DFT results

Within r²SCAN+rVV10, a 2D sheet of S$_{3}$SeSn$_{2}$ is found to have a hole mass (harmonic mean over directions) of 0.476 m_e.